1. ScPd2 (C2/m, monoclinic): r²SCAN K0 142 GPa
2. Sc2ZrNiCu2Ga3 (Amm2, orthorhombic): r²SCAN plasma frequency 3.30 eV, Fermi velocity vF (rms) 3.84 ×10⁵ m/s, product of electrical resistivity ρ and carrier mean free path λ 18.0 ×10⁻¹⁶ Ω m², ħω_p,min 1.83 eV, highest plasma frequency ωp in any direction 4.95 eV, ρ0λ along the best axis 8.17 ×10⁻¹⁶ Ω m²
3. Ag2GaSe2S (Cc, monoclinic): HSE calculated band gap 0.0 eV
4. C30H32N2 (P-1): r²SCAN electronic band gap at the r2SCAN level without SOC 3.59 eV
5. C20H24N2O10 (P-1, triclinic): r2SCAN+rVV10 elastic shear modulus 9.9 GPa, modulus of elasticity 26.2 GPa, Poisson's ratio (μ) 0.33, mass per unit volume 1.62 g/cm^3, K 19.1 GPa, universal anisotropy factor AU 6.4
6. Na6MgS4 (P6_3mc, hexagonal): r²SCAN energy above hull (E_hull) 0.0 meV/atom, cohesive energy of the solid 3.17 eV/atom, mass per unit volume 1.98 g/cm^3
7. CsNbSe3 (Cmc2_1, orthorhombic): r²SCAN electronic band gap at the r2SCAN level without SOC 0.17 eV
8. Y8CAs3Se3 (R-3m, rhombohedral): r2SCAN+rVV10 ε2^inter(3 eV) 6.7, ε2^inter(5 eV) 7.0
9. YZnSn2 (P4/mmm, tetragonal): r²SCAN plasma frequency 7.10 eV, Fermi velocity vF (rms) 9.81 ×10⁵ m/s, product of electrical resistivity ρ and carrier mean free path λ 10.5 ×10⁻¹⁶ Ω m², ħω_p,min 6.31 eV, highest plasma frequency ωp in any direction 7.46 eV, ρ0λ along the best axis 9.67 ×10⁻¹⁶ Ω m²
10. CePd6Bi (P4/mmm, tetragonal): r²SCAN n(Ce 5d) per atom summed over filled states 2.4, cerium 5d band centre (filled states only, Fermi level at zero) -3.52 eV, n(Ce 4f) per atom summed over filled states 1.0, cerium 4f band centre (filled states only, Fermi level at zero) -1.80 eV, n(Pd 4d) per atom summed over filled states 9.3, palladium 4d band centre (filled states only, Fermi level at zero) -3.13 eV
11. Sr3Ni4Si4 (Immm, orthorhombic): r²SCAN plasma frequency 3.43 eV, Fermi velocity vF (rms) 4.00 ×10⁵ m/s, product of electrical resistivity ρ and carrier mean free path λ 17.9 ×10⁻¹⁶ Ω m², ħω_p,min 2.08 eV, highest plasma frequency ωp in any direction 4.39 eV, ρ0λ along the best axis 11.7 ×10⁻¹⁶ Ω m²
12. Ca3Ni6Cu2Al (R-3m, rhombohedral): r²SCAN spectral reflectance R(λ) at 450 nm 52 %, spectral reflectance R(λ) at 550 nm 60 %, spectral reflectance R(λ) at 633 nm 63 %, spectral reflectance R(λ) at 650 nm 63 %